Mn3Rh2Pt (#164) / PET-OMat-S (machine-learned potential) / volume 14.4 Å³/atom
Hf5Sb3 (#69), neutral Sb monovacancy (V(Sb)) (10-fold site), 32-atom supercell, Hf-rich conditions / DFT-r2SCAN / defect formation energy 3.65 eV
InGa5N6(100) surface (#5), 9.7 Å thin film / DFT-r2SCAN / surface energy 1.90 J/m2
K3ScH2F4 (#12) / r²SCAN+rVV10 (remark: doubtful: the cell and its end members may not have kept one structure) / energy of mixing from K3ScF6 and K3ScH6 in the C2/m structure -4.425 meV/atom
Sb8Se3 (C2/m), Te substituting for Se (3-fold site), 1 in 9 / HSE06+D3(BJ) / density of states within about 0.4 eV of the Fermi level 0.121 states/eV per atom
BaSc2Pt2 (I4/mmm), Zr substituting for Sc, 1 in 10 / r²SCAN+SOC (remark: doubtful: it includes the strain energy of another functional's geometry) / substitution energy 0.53 eV
PbClI (P4/nmm), (100) surface, 9.5 Å film / r²SCAN+rVV10 / electron affinity 3.68 eV
Sn6Ge2Te3Se5 (#139) / SG4 / volume 26.4 Å³/atom